[vdW-DF-cx] hexagonal CuRbS [#194]: lowest optical phonon at the zone centre (negative if imaginary) = 67.72 cm⁻¹
[SevenNet-0 (machine-learned potential)] rhombohedral NO3Tl [#160]: lowest optical phonon at the zone centre (negative if imaginary) = 65.02 cm⁻¹
[r2SCAN+D3(BJ)] 3R-NbSe2 [#160], -0.5% biaxial strain in the (0001) plane: lowest optical phonon at the zone centre (negative if imaginary) = 135.4 cm⁻¹
[r²SCAN] tetragonal InKS2 [#119]: lowest optical phonon at the zone centre (negative if imaginary) = 79.34 cm⁻¹, mean lattice thermal conductivity at 300 K = 2.863 W/(m K), lattice thermal conductivity across the c axis at 300 K = 3.709 W/(m K), lattice thermal conductivity along the c axis at 300 K = 1.170 W/(m K), mean lattice thermal conductivity at 300 K with a single isotope of each element = 2.879 W/(m K)
[PET-OMat-S (machine-learned potential)] rhombohedral AlAs4In4P [#160], -2% uniaxial strain along [11-20]: lowest optical phonon at the zone centre (negative if imaginary) = 32.95 cm⁻¹
[GGA-PBEsol] rhombohedral AgIn2 [#166]: lowest optical phonon at the zone centre (negative if imaginary) = 41.05 cm⁻¹
[GGA-PBEsol] monoclinic Ge5SSeTe3 [#8], +1% biaxial strain in the (001) plane: lowest optical phonon at the zone centre (negative if imaginary) = 40.67 cm⁻¹
[SevenNet-l3i5 (machine-learned potential)] HfTaNbC3 [I4mm]: lowest optical phonon at the zone centre (negative if imaginary) = 108.4 cm⁻¹
[GGA-PBEsol] tetragonal Cd5OTe4 [#119]: lowest optical phonon at the zone centre (negative if imaginary) = 20.19 cm⁻¹, mean lattice thermal conductivity at 300 K = 1.009 W/(m K), lattice thermal conductivity across the c axis at 300 K = 1.238 W/(m K), mean lattice thermal conductivity at 300 K with a single isotope of each element = 1.013 W/(m K)
[SOGGA] CdSiN2 [I-42d], +1.2% biaxial strain in the (001) plane: lowest optical phonon at the zone centre (negative if imaginary) = 121.8 cm⁻¹, mean electronic relative permittivity = 5.896, long-wavelength refractive index (mean over directions) = 2.428, birefringence (extraordinary less ordinary index) = -0.068
[GGA-PBEsol] hexagonal SSr [#194]: lowest optical phonon at the zone centre (negative if imaginary) = 78.83 cm⁻¹, mean lattice thermal conductivity at 300 K = 7.346 W/(m K), lattice thermal conductivity across the c axis at 300 K = 7.400 W/(m K), lattice thermal conductivity along the c axis at 300 K = 7.238 W/(m K), mean lattice thermal conductivity at 300 K with a single isotope of each element = 7.387 W/(m K)
[MACE-MPA-0 (machine-learned potential)] rhombohedral ordered Si2.5Ge1.5C [#160], at 2 GPa: lowest optical phonon at the zone centre (negative if imaginary) = 50.08 cm⁻¹